DFT results

RPBE run on the (107)[010] symmetric tilt grain boundary in C11b MoSi2 (remark: not checked against measurements) finished: GB energy = 1.923 J/m2
RPBE//r²SCAN+rVV10 run on MgF2 bulk phase (P42/mnm), etch reaction MgF2(s) + 2 CH4(g) → Mg(CH3)2(g) + 2 HF(g) (remark: only r2SCAN+rVV10 has a lab check's verdict) finished: ΔE_rxn per atom removed (overall reaction) = 7.09 eV
DFT (LDA) run on a (100) superlattice of rutile TiO2 and HfO2, 3 and 1 cation planes in turn, stress-free, space group P2, the ideal rutile cell's axes, single domain at 0 K and fixed strain (remark: the same calculation in r2SCAN+rVV10 missed its lab check; the cell is polar, so this may be a frozen ferroelectric's response; undoped rutile TiO2 comes out much too soft) finished: lowest principal value of the static dielectric constant κ = 69.4, middle principal value of the diagonalised static permittivity tensor = 84.5, largest eigenvalue of the static dielectric tensor = 192
ωB97M-V//ωB97X-D3(BJ) run on gaseous RuH2F, name: fluorodihydridoruthenium (remark: not checked against measurements) finished: vertical electron detachment energy of the anion = 2.06 eV
DFT-HSE06 run on one added water molecule (whole or as two hydroxyls) in amorphous In-Ga oxide (In:Ga = 1:2), at a site beside a void where it rests at charge 0 as two hydroxyls, with O bonded to Ga at 1.86 Å, Ga at 2.09 Å, and O bonded to Ga at 1.89 Å, Ga at 2.07 Å (remark: a learned potential made the glass; not checked against measurements, and a related check on crystals missed; one site in one model; includes a lasting rearrangement of the glass) finished: E(2 OH) − E(intact molecule) = -0.80 eV
r²SCAN+rVV10 run on clean, 2×1-reconstructed (001) face of silicon, band of the bend of SiH bonded to three Si (2 modes per cell) at the reacting site after the step SiH3CH3(g) → SiH2CH3* + H* (at neighbouring atoms of two dimers in one row (bare Si and bare Ge)), cell area 2.4 nm² (remark: the product may have lower forms) finished: lowest harmonic frequency in the band = 620 cm-1, harmonic wavenumber of the highest mode in the band = 632 cm-1
rev-vdW-DF2 run on CH3CHCHCH2_ads on ruthenium (10-11) (remark: this method missed its lab check) finished: formation energy with CH4(g) and H2(g) as reference states = 1.81 eV
HSE06 on r²SCAN geometries run on amorphous form of InGaZnO4, O atom (bonded to 2 Ga and 2 Zn at 1.88 to 2.08 Å), melt-quench model no. 4, without defects (remark: such values missed their lab check; a learned potential made the glass) finished: C_Q (e²qQ/h) of ¹⁷O = 2.43 MHz
PBE0-D3(BJ)//ωB97X-D3(BJ) run on gaseous ReO2H, name: hydridodioxorhenium (remark: not checked against measurements; a ground state's spin is unsure) finished: IP_ad = 9.40 eV, VEA = 2.35 eV, adiabatic EA = 2.42 eV
r²SCAN+rVV10 run on clean Al(111) surface, Cl atom (bonded to Al of the surface) of reacted SiCl4 (split into Cl3Si (on Al) and Cl (on Al)), coverage = 0.91/nm2 (remark: other products may be lower) finished: Cl–Al bond length to the surface = 2.19 Å, height h above the top non-H atom of the adsorbate-free slab = 2.6 Å
rev-vdW-DF2 run on elementary step AlBrI3* → AlI3* + Br* on the Al-terminated (110) surface of γ-TiAl (remark: this method missed its lab check; a reactant or product has no intact minimum) finished: forward barrier E_a,fwd, referenced to the adsorbed reactant = 0.51 eV
DFT-r2SCAN run on a-In–Ga–Zn–O with cation ratio In:Ga:Zn = 1:1:4, O atom (bonded to 1 Ga and 3 Zn; 3.95 Å from the defect) at interstitial H (charge -1; as a hydroxyl; nearest metals In at 2.5 Å, Zn at 2.7 Å, Zn at 2.7 Å, Zn at 2.7 Å and Zn at 2.7 Å) (remark: not checked against measurements; a learned potential made the glass; metals trap two of the electrons, and in HSE06 such forms are almost never as stable as charge +1; includes a lasting rearrangement of the glass; without the cell's charged background, about 0.2 eV higher per unit of positive charge; with the core hole its sign may differ) finished: initial-state O 1s core-level shift (CLS) from the mean O binding energy in the defect-free film = -0.25 eV, change in the atom's initial-state O 1s binding energy on introducing the defect = -0.24 eV
scalar-relativistic r²SCAN run on isolated neutral S–As atom pair, lowest electronic state found, positive when As carries the partial positive charge finished: μ at 1.8 Å separation = 0.53 D, μ at 2 Å separation = 1.15 D
optB88-vdW//rev-vdW-DF2 run on the reaction BO* → B* + O* on Si-terminated TaSi2(10-12) (remark: not checked against measurements; the surface itself rearranges) finished: reaction energy with each species adsorbed separately = -0.74 eV
DFT-HSE06 run on self-trapped holes (a peroxide at charge +2) in amorphous In-Ga-Zn oxide (In:Ga:Zn = 3:1:1), on atoms within a few Å of an O site at the top of the valence band, originally bonded to Zn at 1.96 Å, In at 1.99 Å, In at 2.23 Å, Fermi level at the conduction band minimum, against the perfect film (remark: a learned potential made the glass; not checked against measurements, and a related check on crystals missed; one site in one model) finished: E_f (q = +2) = 2.63 eV
PBE0-D3(BJ)/SMD//B3LYP-D4 with 12 explicit outer waters run on aqueous equilibrium [Ta(O2)(OH)4(H2O)]⁻ + H2O2 ⇌ [Ta(O2)2(OH)2(H2O)]⁻ + 2 H2O, ligand, in any protonation state: peroxide (remark: not checked against measurements, and ωB97M-V/SMD's mean absolute error on binding constants is 1.8 log units) finished: log10 equilibrium constant (25 °C) = 6.6
DFT-r2SCAN run on metal-insulator-metal stack (monoclinic HfO2(001), TaN(001) electrodes), N atom (bonded to 6 Ta at 2.18 to 2.45 Å; 4.2 Å into the electrode from the electrode's outer plane) in a stack (remark: one small model of the interface; the stack has a lower, rebuilt form) finished: q_Bader(N) in the ground state = -1.80 e
DFT-HSE06 run on tungstenite (tungsten disulphide) (P63/mmc), boron interstitial, chemical potentials referenced to the elemental phases (remark: a lower state may be missing; not checked against measurements) finished: formation energy (E_F = E_g/2) = 3.59 eV, most stable charge state with the Fermi level at midgap = -1 e, formation energy E_f of the defect with charge +1 for a Fermi level at the top of the valence band = 3.55 eV, formation energy E_f of the defect with charge 0 for a Fermi level at the top of the valence band = 3.88 eV, formation energy E_f of the defect with charge -1 for a Fermi level at the top of the valence band = 4.39 eV
transition-state theory on optB88-vdW//r²SCAN+rVV10 run on chlorinated monoclinic HfO2(-111), with 2.3 terminal Cl and 6.9 bridging Cl per nm², (dimethylamino)trimethylsilane adsorbed, 1.31 nm² cell (remark: not checked against measurements; includes the strain of a crowded layer) finished: log10(k_des/s⁻¹) for molecular desorption at 150 °C = 10.7, log10(k_des/s⁻¹) for molecular desorption at 250 °C = 12.0, log10(k_des/s⁻¹) for molecular desorption at 350 °C = 12.8
DFT-HSE06 run on wurtzite aluminum nitride, substitutional carbon impurity at the aluminum site (remark: a charge may not be stable; this method missed its lab check on levels) finished: luminescence band width at 300 K for capture of a hole by the defect with charge 0 = 0.81 eV
scalar-relativistic r²SCAN run on isolated neutral Cr–Pb atom pair, lowest-energy electronic solution found, interaction potential in units of the bare nucleus–nucleus Coulomb energy (remark: not checked against measurements; lacks spin-orbit coupling, which matters here) finished: screening function Φ(R = 1 Å) = 0.00674, screening function Φ(R = 1.1 Å) = 0.00496, screening function Φ(R = 1.2 Å) = 0.00364, screening function Φ(R = 1.3 Å) = 0.00264, screening function Φ(R = 1.4 Å) = 0.00189, screening function Φ(R = 1.5 Å) = 0.00132
RPBE run on the Σ3 (110)/(114)[1-10] asymmetric tilt grain boundary in CsCl-type RhAl (remark: not checked against measurements) finished: interfacial work of separation = 2.49 J/m2
rev-vdW-DF2 with HSE06 band edges run on zinc-blende aluminum antimonide, chlorine interstitial, chemical potentials referenced to the elemental phases (remark: a lower state may be missing; not checked against measurements) finished: formation energy (E_F = E_g/2) = -0.09 eV, most stable charge state with the Fermi level at midgap = -1 e
PBE0-D3(BJ)//ωB97X-D3(BJ) run on gas-phase dissociative electron attachment e⁻ + PH2(SiMe3) → PH2⁻ + SiMe3 (remark: not checked against measurements) finished: thermodynamic threshold (T = 0 K) = 1.99 eV
r²SCAN on HSE06 geometries run on α-quartz silicon dioxide, complex formed by a substitutional carbon impurity at the oxygen site and a substitutional gallium impurity at the silicon site, charge -1, spin 1, about C1 symmetry, nucleus: O with 2 Si at 1.61 to 1.62 Å, 2.81 Å from the atom with the most spin (remark: in a test radical the isotropic part was over 25% off the all-electron value) finished: isotropic hyperfine interaction with the oxygen-17 nucleus = -10.5 MHz, ¹⁷O dipolar hyperfine coupling T (A∥ = a_iso + 2T) = -2.81 MHz
one-shot HSE06 on r²SCAN+rVV10 orbitals and geometries run on a free-standing (001) film of 3 cation layers cut from rutile (P42/mnm) GeO2, bare, held to its symmetry (remark: not checked against measurements; keeps its phase only while its symmetry is held) finished: E_surf (mean of both faces) = 2.41 J/m2, formation energy from the bulk rutile polymorph (P42/mnm) = 1946.5 meV per cation
r²SCAN on r²SCAN+rVV10 geometries run on hydroxyl-terminated wurtzite ZnO(0001) with bridging OH at a surface density of 5.6 nm⁻², surface Zn atom (bonded to 3 O, and to O of the adsorbate; 1.4 Å below the adsorbate-free surface's top heavy atom) beside the adsorbed product of the step O-InMe2* + H2O → O-InMe(OH)* + CH4 (earlier: InMe3 binds at O-H and loses Me as CH4), coverage = 0.92/nm2 (remark: the slab has an unscreened polarization field; the product may have lower forms) finished: ground-state q_Bader(Zn) = 1.28 e, net Bader charge of the core-ionized zinc atom, core-hole charge included = 1.88 e
DFT-r2SCAN run on Ti2Rh (I4/mmm), r2SCAN-optimized geometry finished: average carrier speed at the Fermi level = 4.89 ×10⁵ m/s
DFT-r2SCAN run on amorphous In-Zn oxide (In:Zn = 1:3), O atom (bonded to 4 Zn; 3.52 Å from the defect) at interstitial H (charge -1; as a hydroxyl; nearest metals Zn at 2.4 Å, Zn at 2.4 Å, In at 2.5 Å, In at 2.6 Å and Zn at 3.4 Å) (remark: not checked against measurements; a learned potential made the glass; it may ionize in a larger cell; metals trap two of the electrons, and in HSE06 such forms are almost never as stable as charge +1; without the cell's charged background, about 0.2 eV higher per unit of positive charge; with the core hole its sign may differ) finished: initial-state O 1s core-level shift (CLS) from the mean O binding energy in the defect-free film = -0.19 eV, change in the atom's initial-state O 1s binding energy on introducing the defect = 0.10 eV
DFT-r2SCAN run on Zr substituting for Al at the Σ9 (221)[1-10] symmetric tilt grain boundary in CsCl-type NiAl, 1 Zr/(0.25 nm² GB), tension ⊥ GB, T = 0 K, fixed lateral cell, 56-site bicrystal, min. width 4.0 Å, GB–GB distance 14 Å, ε vs. clean bicrystal length, tension > 0 (remark: a lower structure of the boundary may exist; not fully relaxed; a rearranged structure's, as it has already given way in part) finished: normal component of stress at 23.25% extension = 13.6 GPa, normal component of stress at 24% extension = 13.9 GPa
r²SCAN with semicore states run on amorphous oxide of Ga and Zn in the atomic ratio 2:1, O atom (bonded to 1 Ga and 3 Zn at 1.80 to 2.11 Å), melt-quench model no. 2, without defects (remark: such values missed their lab check; a learned potential made the glass) finished: C_Q (e²qQ/h) of ¹⁷O = -5.04 MHz
rev-vdW-DF2 run on O-transfer step from adsorbed CF2O to the Ir(211) surface, CF2O* → CF2* + O* finished: breaking O-C bond distance at the TS = 1.99 Å, magnitude of the TS imaginary frequency with the slab atoms held fixed = 388 cm-1, Q_ads^TS (Bader, net) = -0.73 e, ZPE correction to the forward barrier = -0.03 eV